Calculated properties

Task: estimate the r2SCAN ΔSCF on r2SCAN+rVV10 geometries result for an O atom (in C4H10AlO3; bonded to 2 O) of the adsorbed product of the step O-AlEt2* + O3 → O-AlEt(OOOEt)* (earlier: AlEt3 monomer binds at O-H and loses Et as C2H6) on OH-terminated α-cristobalite SiO₂(101) bearing 4.9 single Si–OH groups per square nanometer (adsorbed at an areal density of 0.61/nm²) (remark: not checked against measurements; the product may have lower forms).
Answer: initial-state part of the O 1s shift (relative to O bonded to 2 O in gaseous O3) -5.18 eV

Q: What does r2SCAN ΔSCF on r2SCAN+rVV10 geometries give for a surface O atom (bonded to H, O and Hf; accepting an H bond from O; 0.8 Å above the adsorbate-free surface's top heavy atom) beside reacted XeF2 (split into Xe (with no bond to the surface) and 2 × F (on Hf)) on (001)-oriented monoclinic HfO₂ after surface hydroxylation (7.6 × 10¹⁴ OH/cm² in bridging sites) (adsorbed at an areal density of 0.95/nm²) (remark: its lab check passed, but had no case like this; other products may be lower)?
A: The O 1s CLS in the initial-state approximation, relative to the substrate peak is 3.92 eV.

Task: estimate the r2SCAN ΔSCF on r2SCAN+rVV10 geometries result for a surface O atom (bonded to 3 La, and to Zr of the adsorbate; 0.3 Å below the adsorbate-free surface's top heavy atom) beside the adsorbed product of the step O-Zr(NEtMe)3* + H2O → O-Zr(NEtMe)2(OH)* + HNEtMe (earlier: Zr(NEtMe)4 binds at O-H and loses NEtMe as HNEtMe) on hydroxylated hexagonal La₂O₃(0001) (10.0 OH/nm²) (adsorbed at an areal density of 0.83/nm²) (remark: its lab check passed, but had no case like this; one of several forms of this termination; the surface is metastable, as it has a lower form; the substrate's O line converged slowly; the product may have lower forms).
Answer: O 1s CLS in the initial-state approximation, relative to the substrate peak 0.84 eV